Calculated properties

r2SCAN run on Cu₂ScS₃ (C2/m) finished: average Bader volume of Cu = 12.9 Å3, average Bader volume of Sc = 10.1 Å3, average Bader volume of S = 25.1 Å3
r2SCAN run on MnAuZn4 (P6/mmm) finished: Mn 3d PDOS per atom integrated over occupied states = 5.8, band center ε_3d − EF of occupied Mn states = -3.38 eV, Au 5d PDOS per atom integrated over occupied states = 9.7, band center ε_5d − EF of occupied Au states = -5.56 eV, Zn 3d PDOS per atom integrated over occupied states = 10, band center ε_3d − EF of occupied Zn states = -8.12 eV